HSE06 gives NaCd$_{2}$GaO$_{4}$ [I$\bar{4}$2m, #121] a volume of 14.7 Å³ per atom.